Simulation summary

With HSE06+D3, we obtain for monoclinic C<sub>6</sub>N<sub>6</sub>O<sub>3</sub> (P2<sub>1</sub>, monoclinic) (at 4 GPa) (remark: doubtful: it relaxed to a cell whose proportions differ from the given one's by over 8%) a computed smallest direct gap of 3.939 eV. Calculations on monoclinic Ca<sub>8</sub>Te<sub>3</sub>SeF<sub>8</sub> (C2/m, monoclinic) with SevenNet-0 (machine-learned potential) yield a lowest optical phonon at the zone centre (negative if imaginary) of 20.06 cm⁻¹. With mBEEF, we obtain for tetragonal Fr<sub>2</sub>CuF<sub>5</sub> (P4/mmm, tetragonal) a volume of 23.4 Å³ per atom. With PET-OMat-S (machine-learned potential), we obtain for Ba6Zn2CdIn3 (Immm) (remark: without LO-TO splitting) a highest zone-center phonon frequency of 90 cm⁻¹.